First-principles data

N₂H₄ adsorbed on the (0001) surface of Ru precovered with 1.9 chd per nm², 1.59 nm² cell, chd: 1,3-cyclohexadiene | r²SCAN+rVV10//rev-vdW-DF2 (remark: the same calculation in rev-vdW-DF2 missed its lab check on clean surfaces; the clean surface's cell may differ in width) | adsorption energy penalty vs. the clean surface (positive = weaker binding) 0.68 eV
MoCl₄ on Mo(110) with 3.6 preadsorbed C₂H₅ per nm², periodic surface cell of 1.12 square nanometres | RPBE//rev-vdW-DF2 (remark: the same calculation in rev-vdW-DF2 missed its lab check on clean surfaces; it may split as it lands; an adsorbed state may be short-lived) | adsorption energy penalty vs. the clean surface (positive = weaker binding) 1.84 eV
Ni(CO)4 adsorbed on Al/Ni-terminated NiAl(110) precovered with 12.8 Al per nm², 0.94 nm² cell | r²SCAN+rVV10//rev-vdW-DF2 (remark: the same calculation in rev-vdW-DF2 missed its lab check on clean surfaces; the surface itself rearranges; an adsorbed state may be short-lived; the clean surface was searched harder than the layer) | adsorption energy penalty vs. the clean surface (positive = weaker binding) 1.36 eV
AlCl3* on Al/Sc-terminated Al3Sc(111) precovered with 8.6 Cl*/nm², lateral cell area: 1.16 nm² | optB88-vdW//rev-vdW-DF2 (remark: the same calculation in rev-vdW-DF2 missed its lab check on clean surfaces; an adsorbed state may be short-lived; it binds differently on the clean surface) | adsorption energy penalty vs. the clean surface (positive = weaker binding) 1.35 eV
(CH₃)₃CNH₂ on acac-precovered Ir(111) (3.1 acac/nm²), 1.61 nm² cell, acac: acetylacetonate | RPBE//rev-vdW-DF2 (remark: the same calculation in rev-vdW-DF2 missed its lab check on clean surfaces; the layer rearranges into a higher form than its reference, and a lower one may exist; the layer has a lower arrangement that the search missed; the search may have missed a lower arrangement of the layer; the clean surface's cell may differ in width) | adsorption energy penalty vs. the clean surface (positive = weaker binding) 2.55 eV
SiH₃SiH₂ on CH₃-covered, Si-terminated NbSi₂(10-12) (CH₃ coverage 7.8 nm⁻²), periodic surface cell of 1.53 square nanometres | rev-vdW-DF2 (remark: this method missed its lab check on clean surfaces; the surface itself rearranges; the layer rearranges into a higher form than its reference, and a lower one may exist; an adsorbed state may be short-lived; may include a further rebuilding of the surface; the clean surface was searched harder than the layer) | adsorption energy penalty vs. the clean surface (positive = weaker binding) 1.00 eV
O adatom on Rh(211) precovered with 7.9 O atoms per nm², periodic surface cell of 1.78 square nanometres | rev-vdW-DF2 (remark: this method missed its lab check on clean surfaces; the layer rearranges into a higher form than its reference, and a lower one may exist; the clean surface's cell may differ in width) | adsorption energy penalty vs. the clean surface (positive = weaker binding) 0.88 eV
SiH3SiHSiH3 adsorbed on Si-terminated CoSi2(111) precovered with 9.0 Cl per nm², 1.12 nm² cell | r²SCAN+rVV10//rev-vdW-DF2 (remark: the same calculation in rev-vdW-DF2 missed its lab check on clean surfaces; the layer rearranges into a higher form than its reference, and a lower one may exist; a bond is so stretched that an adsorbate may be little more than its pieces; an adsorbed state may be short-lived; may include a further rebuilding of the surface; the clean surface was searched harder than the layer) | adsorption energy penalty vs. the clean surface (positive = weaker binding) 2.71 eV
MoCl₄* on Mo₃Si(110) (Si-terminated) with 14.8 H per nm² pre-adsorbed, periodic surface cell of 1.35 square nanometres | optB88-vdW//rev-vdW-DF2 (remark: the same calculation in rev-vdW-DF2 missed its lab check on clean surfaces; an adsorbed state may be short-lived; it may split as it lands) | adsorption energy penalty vs. the clean surface (positive = weaker binding) 0.27 eV
Al-terminated θ-CuAl₂(001) precovered with 2.2 dmap per nm², with Al(CH₃)₂ adsorbed, 1.83 nm² cell, dmap: 1-dimethylamino-2-propoxide | optB88-vdW//rev-vdW-DF2 (remark: the same calculation in rev-vdW-DF2 missed its lab check on clean surfaces; the surface itself rearranges; the clean surface's cell may differ in width) | adsorption energy penalty vs. the clean surface (positive = weaker binding) -0.09 eV
MoH2Cp2 adsorbed on Si-terminated tetragonal MoSi2(112) precovered with 4.8 I per nm², periodic surface cell of 1.65 square nanometres | r²SCAN+rVV10//rev-vdW-DF2 (remark: the same calculation in rev-vdW-DF2 missed its lab check on clean surfaces; the surface itself rearranges; the layer rearranges into a higher form than its reference, and a lower one may exist; an adsorbed state may be short-lived) | adsorption energy penalty vs. the clean surface (positive = weaker binding) 0.36 eV